Computed values

At the PBEsol on HSE06 geometries level, a nearest-neighbor Zn_Ga–F_N pair in wurtzite gallium(III) nitride (P63mc) (charge 0, spin 1/2, about C1 symmetry, nucleus: Ga with 4 N at 1.94 to 1.95 Å, 3.16 Å from the atom with the most spin) (remark: this charge is never the stable one) shows a quadrupole coupling eQVzz/h of ⁶⁹Ga of -3.19 MHz and a net spin on the atom (in its Voronoi cell) of 0.011 electrons. According to DD-PBE0 on HSE06 geometries, a nearest-neighbor Zn_Ga–Ge_Ga pair in β-gallium(III) oxide (C2/m) (charge +1, spin 1/2, on the Ga site with 4 O at a mean 1.84 Å and the Ga site with 4 O at a mean 1.84 Å, about C1 symmetry, nucleus: Ga with 6 O at 1.93 to 2.07 Å, 2.03 Å from the atom with the most spin) (remark: the sign means little, as η is near 1) has a quadrupole coupling eQVzz/h of ⁶⁹Ga of 11.2 MHz. According to HSE06 hybrid DFT, N on O's site next to a vacancy of In in InGaZnO4 (P2/m) (Ga and Zn ordered in rows, charge -1, spin 1/2, on the In site with 6 O at a mean 2.19 Å and the O site with 1 Ga and 3 In at a mean 2.15 Å, about C1 symmetry, nucleus: Ga with 4 O at 1.83 to 2.09 Å and 1 N at 2.00 Å, 2.0 Å from the atom with the most spin) (remark: this charge is never the stable one) has a quadrupole coupling eQVzz/h of ⁶⁹Ga of -21.9 MHz, a field-gradient asymmetry η of 0.43, a net spin on the atom (in its Voronoi cell) of 0.000 electrons, a net s spin on the atom (in its PAW sphere) of -0.004 electrons, a net p spin on the atom (in its PAW sphere) of -0.004 electrons and a net d spin on the atom (in its PAW sphere) of 0.004 electrons.